The band of the Ga-O stretch of OH bonded to Ga (the lower in wavenumber of 2 such; one mode per cell) at the reacting site before the step O-H* + O-AlCl2* → (O)2AlCl* + HCl (earlier: AlCl3 monomer binds at O-H and loses Cl as HCl) on a-InGaZnO₄ surface at a coverage of 6.9 OH/nm² (cell area 1.2 nm²) was studied in rev-vdW-DF2 (remark: such values missed their lab check in r2SCAN+rVV10; one small patch, and a learned potential made the glass; other bonds also changed, which the equation doesn't show), where its harmonic frequency ω equals 595 cm-1.
Within ωB97M-V/C-PCM//B3LYP-D4, the aqueous-phase reaction of HF₂⁻ and NH₄⁺ with the silicon cluster model Si(SiH₃)₂F-SiH₃ that breaks the Si–Si bond (3 additional explicit water molecules, 1 M preassociated etchant, associative pathway) (remark: this method missed its lab check) is found to have a ΔG(separated reactants → reactant complex) at 25 °C of 21.5 kJ/mol, a Gibbs free energy of the intermediate (adduct) relative to the separated reactants at 25 °C of 23.2 kJ/mol, a relative Gibbs energy of TS2 at 25 °C (Si-Si bond cleavage and 2 H transfers, separated reactants = 0) of 95.9 kJ/mol and a free energy of the product complex with respect to the isolated reactants at 25 °C of -89.1 kJ/mol.
a free-standing Hf₀.₅Zr₀.₅O₂ slab (parent phase: polar orthorhombic Pca21, orientation: (101), cation layers: 8) (peroxide-forming O adatoms at a coverage of 3 per 37 Å² on each side, polar axis along [001], Hf and Zr on alternating planes) was studied in r²SCAN+rVV10 (remark: not checked against measurements), where its average cation Bader charge in cation layer 1 (counted from the positive polar surface) equals 2.63 e, its average cation Bader charge in cation layer 2 (counted from the positive polar surface) equals 2.64 e, its average cation Bader charge in cation layer 3 (counted from the positive polar surface) equals 2.66 e, its average cation Bader charge in cation layer 4 (counted from the positive polar surface) equals 2.67 e, its average cation Bader charge in cation layer 5 (counted from the positive polar surface) equals 2.67 e and its average cation Bader charge in cation layer 6 (counted from the positive polar surface) equals 2.69 e.
An O atom (of a hydroxyl; neighbours Zn at 2.00 Å (which has 5 O), In at 2.24 Å (6 O), In at 2.32 Å (6 O); H at 0.990 Å; 0.99 Å from the defect) at interstitial H (charge +1; as a hydroxyl; nearest metals Zn at 2.5 Å, In at 2.8 Å, In at 2.9 Å, In at 3.0 Å and In at 3.0 Å) in amorphous 10:1:1 indium-gallium-zinc oxide (smeared by 1 eV, energy axis anchored to the peak position measured for ZnO) was studied in r²SCAN with half a core hole (remark: not checked against measurements; a learned potential made the glass; the structure isn't a minimum in HSE06; includes a lasting rearrangement of the glass), where its cross section at the 1st of 2 maxima in the O K-edge NEXAFS spectrum equals 0.61 Mb and its O K-edge XAS peak cross-section (peak 2 of 2) equals 1.52 Mb.
Within DFT (r2SCAN), Ni solute in the Σ19 (331)/[11̄0] symmetrical tilt grain boundary of fcc Cu (solute coverage of one atom per 1.11 nm²) (remark: this method missed its lab check) is found to have a minimum segregation energy over all sites, relative to a substitutional site in bulk Cu (negative if bound) of -0.04 eV.
One impact of a neutral 25 eV Kr atom on F-Si(100)(2×1) with one Si-F bond on each dimer atom (incident at 0° to the surface normal, trajectory 1.31 Å and 0.63 Å from two Si atoms at 2.5 Å and 3.9 Å below the top respectively, 0 K slab, depth zero at the host's highest atom and increasing inward) was studied in r²SCAN molecular dynamics (remark: one trajectory, not a mean), where its instantaneous slab kinetic energy (t = 54.2 fs) equals 1.30 eV, its instantaneous slab kinetic energy (t = 63.8 fs) equals 1.37 eV, its instantaneous slab kinetic energy (t = 76.8 fs) equals 2.54 eV, its instantaneous slab kinetic energy (t = 105.2 fs) equals 6.16 eV, its instantaneous slab kinetic energy (t = 258.2 fs) equals 5.58 eV and its instantaneous slab kinetic energy (t = 468.2 fs) equals 5.27 eV.
Within r²SCAN+rVV10, the polar Pca2₁ phase of ZrO₂ with 12.5 cat.% Y and compensating vacancies on 3.12% of O sites (epitaxially strained to the (001) plane of the polar phase at 0% biaxial strain, in its own lowest-energy orientation, single Zr₂₈Y₄O₆₂ SQS) (remark: not checked against measurements; a more distorted form of the stress-free polar phase is lower) is found to have a film energy relative to the polar orthorhombic phase (Pca2_1) film of 0.0 meV per formula unit.
the reaction Ru(CH2CHCHCH2)(PhEt)* → Ru(CH2CHCHCH2)* + PhEt* on Ru(10-15) precovered with 5.9 CO per nm² (1.69 nm² cell, PhEt: ethylbenzene) was studied in optB88-vdW//rev-vdW-DF2 (remark: the same calculation in rev-vdW-DF2 missed its lab check on clean surfaces' barriers; an adsorbed state may be short-lived; the saddle is mainly another motion than the bond's breaking; the top lies below the separated reactants or products), where its activation energy from the adsorbed reactant equals -0.11 eV.
An O atom (bonded to 1 In and 2 Ga; 3.10 Å from the defect) at an O vacancy (charge +2; the missing O was bonded to 1 In and 2 Ga; nearest metals Ga at 1.9 Å, Ga at 2.1 Å, In at 2.4 Å, In at 3.4 Å and In at 3.6 Å) in amorphous In-Ga oxide (In:Ga = 1:1) was studied in LAK on r²SCAN geometries (remark: such values missed their lab check; a learned potential made the glass), where its nuclear quadrupole coupling constant C_Q of ¹⁷O equals 4.53 MHz.
Within harmonic transition-state theory on optB88-vdW//rev-vdW-DF2, the dissociation of adsorbed CH₂CH(CH)O into adsorbed CHCH(CH)O and H on Ir(100) (remark: the same calculation in rev-vdW-DF2 missed its lab check on barriers) is found to have a log₁₀ of the forward rate constant kf (s⁻¹) at 200 °C of 6.5, a log₁₀ of the forward rate constant kf (s⁻¹) at 300 °C of 7.7, a log₁₀ of the forward rate constant kf (s⁻¹) at 400 °C of 8.6 and a lg(k_rev/s⁻¹) at 300 °C, site-normalised, unit coverages of 6.5.
Within hybrid DFT (HSE06), a copper atom occupying a magnesium lattice site in rock-salt magnesia (charge +1, spin 1, about Oh symmetry, nucleus: Cu with 6 O at 2.03 Å, part of the defect and with the most spin) (remark: transition-metal guests' couplings missed their lab check; the orbital term is left out, and may be large) is found to have a ⁶³Cu anisotropic hyperfine constant b (A∥ = a + 2b) of 0.00 MHz.
Within hybrid DFT (HSE06), interstitial H near the SiO₂/Si₀.₅Ge₀.₅(001) interface, with the Si₀.₅Ge₀.₅ strained to Si (1.1 Å into the amorphous SiO2 from interface 2, bonded to 1 O at charge +1, bonded to 1 Si at charge -1, Fermi level at the VBM of Si0.5Ge0.5, against H2 molecules) (remark: one site in one model; not checked against measurements) is found to have a formation energy (q = +1) of 0.96 eV and a formation energy (q = -1) of 1.47 eV.